First-principles data

| crystal | system | method | remark | result |
|---|---|---|---|---|
| InGaZnO4 (amorphous, low density, 4.75 g/cm³) | O atom (bonded to 4 Zn; 3.74 Å from the defect) at an O vacancy (charge +2; the missing O was bonded to 1 In and 3 Zn; nearest metals In at 2.0 Å, Zn at 2.0 Å, Zn at 2.3 Å, Zn at 3.1 Å and Zn at 3.2 Å) | DFT-r2SCAN | such values missed their lab check; a learned potential made the glass | ¹⁷O NMR quadrupolar coupling parameter C_Q -2.12 MHz; EFG asymmetry parameter η 0.57 |
| a-InGaZnO (In:Ga:Zn = 2:2:1) | O atom (bonded to 2 In, 1 Ga and 1 Zn; 3.61 Å from the defect) at interstitial H (charge -1; as a hydroxyl; nearest metals Ga at 2.4 Å, In at 2.6 Å, In at 2.6 Å, In at 2.6 Å and In at 2.9 Å) | DFT-r2SCAN | such values missed their lab check; a learned potential made the glass; it may ionize in a larger cell; metals trap two of the electrons, and in HSE06 such forms are almost never as stable as charge +1 | ¹⁷O NMR quadrupolar coupling parameter C_Q -2.33 MHz; EFG asymmetry parameter η 0.36 |
| amorphous In-Zn oxide (In:Zn = 1:3) | O atom (bonded to 1 In and 3 Zn at 1.97 to 2.22 Å), defect-free, quenched sample 1 | HSE06 on r²SCAN geometries | such values missed their lab check; a learned potential made the glass | ¹⁷O NMR quadrupolar coupling parameter C_Q 2.72 MHz |
| a-InGaZnO (In:Ga:Zn = 2:1:1) | O atom (bonded to 1 In and 2 Ga; 2.59 Å from the defect) at interstitial H (charge -1; as H on metal; nearest metals Ga at 1.6 Å, In at 2.1 Å, Ga at 2.9 Å, Ga at 3.3 Å and Ga at 3.7 Å) | HSE06 on r²SCAN geometries | such values missed their lab check; a learned potential made the glass; usually not the lowest form at this charge; includes a lasting rearrangement of the glass | ¹⁷O NMR quadrupolar coupling parameter C_Q 4.80 MHz |
| a-InGaZnO (In:Ga:Zn = 1:2:1) | O atom (bonded to 1 In and 3 Ga; 2.83 Å from the defect) at an O vacancy holding one H (charge +1; as H on metal; the missing O was bonded to 1 In and 2 Ga; nearest metals Ga at 1.8 Å, In at 1.9 Å, Ga at 2.2 Å, Ga at 3.6 Å and Ga at 3.7 Å) | HSE06 on r²SCAN geometries | such values missed their lab check; a learned potential made the glass; includes a lasting rearrangement of the glass; the sign means little, as η is near 1 | ¹⁷O NMR quadrupolar coupling parameter C_Q 4.33 MHz |
| a-InGaZnO (In:Ga:Zn = 1:1:2) | O atom (bonded to 1 In, 1 Ga and 2 Zn; 2.19 Å from the defect) at interstitial H (charge +1; as a hydroxyl; nearest metals In at 2.5 Å, In at 2.6 Å, Zn at 2.7 Å, In at 2.8 Å and Zn at 2.8 Å) | LAK on r²SCAN geometries | such values missed their lab check; a learned potential made the glass | ¹⁷O NMR quadrupolar coupling parameter C_Q 2.21 MHz |